First-principles data

crystal & symmetry & functional & result \\
\hline
Co3Ir & Pm-3m & r2SCAN meta-GGA & CIELAB lightness L* 84; redness (a*) -2; CIELAB yellow-blue coordinate b* 4; C* (CIELAB color) 4 \\
Ni7Ge & Fm-3m & r2SCAN meta-GGA & real permittivity ε′ at 633 nm -8.5; imaginary part of the dielectric function at 633 nm 19 \\
Gd2TiO5 & P21/c & r2SCAN meta-GGA & single-crystal elastic constant C44 54.9 GPa; single-crystal elastic constant C55 14.7 GPa; single-crystal elastic constant C66 65.1 GPa; single-crystal elastic constant C15 23.2 GPa; single-crystal elastic constant C25 1.6 GPa; single-crystal elastic constant C35 -11.9 GPa \\
Ca2Au5Al3 & Cmc21 & r2SCAN meta-GGA & shortest Au–Al bond length 2.56 Å; shortest Ca–Au bond length 2.93 Å \\